Computed values

tetragonal ZnGa$_{3}$Al$_{12}$ [P4/mmm], neutral vacancy on the aluminum sublattice (site 1 of 5), 32-atom supercell; optPBE-vdW; D(E) averaged from about 0.4 eV below to about 0.4 eV above E$_{F}$ 0.396 states/eV per atom
triclinic Pb$_{3}$Sn$_{3}$S$_{4}$Se$_{2}$ [P$\bar{1}$], gallium at the tin position (next to 3 S and 3 Se), substituted fraction x = 1/9; hybrid DFT (HSE06) (remark: doubtful: it includes the strain energy of another functional's geometry); substitution energy 0.41 eV
Fe3CoPd2Ni6 [Pm], neutral Co-on-Pd antisite (next to 4 Fe, 6 Ni and 2 Pd), 24-atom cell, from the pure elements; MACE-MPA-0 (machine-learned potential); E$_{form}$ 0.10 eV
La5Pb3Se [P63/mcm], neutral C interstitial, 36-atom cell; DFT (r2SCAN); largest displacement magnitude among host-lattice atoms 0.764 Å
trigonal La$_{6}$Co$_{2}$Ni(11$\bar{2}$0) surface [P$\bar{3}$1m], 10.3 Å thick layer; AM05; WF 1.79 eV
LaYCd6 [P4/mmm]; hybrid DFT (HSE06); D(E) averaged from about 0.4 eV below to about 0.4 eV above E$_{F}$ 0.324 states/eV per atom; G$_{H}$ 26.94 GPa; isotropic Young's modulus in the Voigt–Reuss–Hill (VRH) scheme 69.85 GPa; c$_{11}$ 99.28 GPa; c$_{12}$ 29.22 GPa; c$_{13}$ 44.90 GPa
orthorhombic Co$_{3}$B(100) surface [Pnma], 10.2 Å thick layer; r²SCAN+rVV10 (remark: doubtful: it includes the strain energy of another functional's geometry); surface energy per unit area 3.23 J m-2
orthorhombic AlVO$_{4}$ [Cmcm]; MACE-MPA-0 (machine-learned potential); B$_{0}$ 105 GPa
Co6NiCu3 [P3m1]; r²SCAN+rVV10; D(E) averaged from about 0.4 eV below to about 0.4 eV above E$_{F}$ 0.718 states/eV per atom; spin polarization near the Fermi level -61.27 %; highest spin magnetic moment among all atomic sites 1.895 μ_B
monoclinic LaSeO$_{3}$F(010) surface [P2$_{1}$/m], 14.7 Å thick layer; HSE12s (remark: doubtful: it includes the strain energy of another functional's geometry); surface energy per unit area 0.38 J m-2
rhombohedral Nb$_{6}$Al$_{7}$ [R$\bar{3}$m], cobalt at the aluminum position (6-fold site), substituted fraction x = 1/28; DFT (r2SCAN); substitution energy -0.65 eV
RuNi2Cu2 [R-3m]; PET-OMat-S (machine-learned potential); cell volume per atom 11.9 Å3/atom
monoclinic Co$_{2}$Hf$_{3}$Si$_{4}$(110) surface [C2/m], 14.2 Å thick layer; HSE03; WF 3.72 eV
trigonal Sr$_{3}$Si$_{5}$ [P31m], neutral vacancy on the silicon sublattice (3-fold site), 48-atom supercell, Si-rich conditions; hybrid DFT (HSE06) (remark: doubtful: it includes the strain energy of another functional's geometry); E$_{form}$ 2.04 eV
orthorhombic ScNbCo$_{2}$Sb$_{2}$(100) surface [Pmn2$_{1}$], 10.5 Å thick layer; hybrid DFT (HSE06); ionization potential (IP) 4.33 eV
tetragonal Ir$_{5}$Co$_{4}$ [I4/mmm]; hybrid DFT (HSE06) (remark: not the ground state; doubtful: it includes the strain energy of another functional's geometry); formation enthalpy 0.05 eV atom⁻¹